Calculated properties

Q: What does HSE12s give for the (11-20) surface of SrMgNiGa (R3m, rhombohedral) (t_film = 4.2 Å) (remark: doubtful: it includes the strain energy of another functional's geometry)?
A: The surface energy is 0.78 J/m².

Q: What does vdW-DF2 give for the (11-20) surface of RbPtO6I (P312) (5.2 Å film) (remark: doubtful: it includes the strain energy of another functional's geometry)?
A: The surface energy is 0.36 J/m².

Task: estimate the EAM (force field) result for the (110) surface of PdAu₈ (I4/mmm, tetragonal) (t_film = 6.1 Å).
Answer: surface energy 1.03 J/m²

Q: What does DFT (PBEsol) give for the (100) surface of K2PdS2 (Immm) (7.2 Å film)?
A: The surface energy is 0.83 J/m².

Task: estimate the DFT (PBEsol) result for the (010) surface of RuSb (Pnma) (5.7 Å film).
Answer: surface energy 1.77 J/m²

Task: estimate the PET-OMat-S (machine-learned potential) result for the (100) surface of V₃Ga₂ (P4/mbm, tetragonal) (t_film = 13.0 Å).
Answer: surface energy 2.27 J/m²

Task: estimate the rVV10 result for the (110) surface of HfTiSi₄ (F222, orthorhombic) (t_film = 8.4 Å) (remark: doubtful: it includes the strain energy of another functional's geometry).
Answer: surface energy 2.21 J/m²

Task: estimate the DFT-LDA result for the (010) surface of RbK₂SnSb₃ (Cm, monoclinic) (t_film = 10.8 Å) (remark: doubtful: it includes the strain energy of another functional's geometry).
Answer: surface energy 0.41 J/m²

Q: What does DFT (PBEsol) give for the (110) surface of WIr₅Al₄ (P4/mmm, tetragonal) (t_film = 6.2 Å)?
A: The surface energy is 2.61 J/m².

Q: What does rev-vdW-DF2 give for the (11-20) surface of CaPtP (P6₃/mmc, hexagonal) (t_film = 8.0 Å) (remark: doubtful: it includes the strain energy of another functional's geometry)?
A: The surface energy is 1.36 J/m².

Q: What does r2SCAN meta-GGA give for the (001) surface of InSn (Pmmn, orthorhombic) (t_film = 20.1 Å)?
A: The surface energy is 0.26 J/m².

Task: estimate the DFT-LDA result for the (110) surface of Sc₃RhNi₂ (P4/mmm, tetragonal) (t_film = 4.4 Å) (remark: doubtful: it includes the strain energy of another functional's geometry).
Answer: surface energy 1.68 J/m²

Q: What does MACE-MPA-0 (machine-learned potential) give for the (010) surface of SrCa₅O₆ (C2/m, monoclinic) (t_film = 5.1 Å)?
A: The surface energy is 1.60 J/m².

Q: What does HSE06 hybrid DFT give for the (010) surface of TiV₃ (Cmcm, orthorhombic) (t_film = 8.6 Å) (remark: doubtful: it includes the strain energy of another functional's geometry)?
A: The surface energy is 2.25 J/m².

Task: estimate the HSE06 hybrid DFT result for the (100) surface of MnNiCu₂ (I-4m2, tetragonal) (t_film = 3.6 Å) (remark: doubtful: it includes the strain energy of another functional's geometry).
Answer: surface energy 1.50 J/m²

Q: What does DFT (PBEsol) give for the (110) surface of Hf2CN (P4/nmm) (6.8 Å film)?
A: The surface energy is 1.80 J/m².

Task: estimate the r2SCAN meta-GGA result for the (101) surface of Mg₂Au₃Bi (P4/mmm, tetragonal) (t_film = 9.5 Å).
Answer: surface energy 0.91 J/m²

Task: estimate the PET-OMat-S (machine-learned potential) result for the (100) surface of Fe2Co5Si (Pbam) (7.2 Å film).
Answer: surface energy 2.54 J/m²

Task: estimate the SevenNet-0 (machine-learned potential) result for the (100) surface of ReCr₂O₆ (P4₂/mnm, tetragonal) (t_film = 4.5 Å).
Answer: surface energy 1.10 J/m²

Q: What does MACE-MPA-0 (machine-learned potential) give for the (001) surface of CrNi₂ (I4/mmm, tetragonal) (t_film = 16.0 Å)?
A: The surface energy is 2.59 J/m².

Q: What does PET-OMAD-S (machine-learned potential) give for the (100) surface of ScNbSi (P4/nmm, tetragonal) (t_film = 5.8 Å)?
A: The surface energy is 2.02 J/m².

Q: What does HSE06 hybrid DFT give for the (001) surface of Zn2WO4 (C2/c) (10.8 Å film) (remark: doubtful: this method may have relaxed the cell to another structure than the given one)?
A: The surface energy is 0.73 J/m².

Task: estimate the r2SCAN meta-GGA result for the (110) surface of Pt₄NiAg (P4/mmm, tetragonal) (t_film = 7.8 Å) (remark: doubtful: it includes the strain energy of another functional's geometry).
Answer: surface energy 1.97 J/m²

Task: estimate the HSE06 hybrid DFT result for the (110) surface of La3Pt2Cu4 (C2/m) (7.9 Å film) (remark: doubtful: it includes the strain energy of another functional's geometry).
Answer: surface energy 1.14 J/m²